Simulation summary

According to PET-OMAD-S (machine-learned potential), Hf₅MoC₆ in C2/m (remark: without LO-TO splitting) has a maximum zone-center phonon frequency (no LO-TO splitting) of 687 cm^-1.
According to LDA, CoPt₂Cu₃ in Pmmm (+1.5% (001) biaxial strain, out-of-plane dimension fixed) (remark: doubtful) has a magnetocrystalline anisotropy energy (MAE, easy axis positive) of 0.062 meV/atom and a uniaxial magnetocrystalline anisotropy constant K_u (positive for easy axis) of 0.790 MJ/m³.
At the rev-vdW-DF2 level, WMo₃Se₈ in P6̄m2 (under biaxial strain of -3% in the (0001) plane) shows a CBM effective mass of 0.46 m₀.
At the HSE06 level, ScB4N5 in Imm2 shows a calculated bandgap energy of 1.17 eV.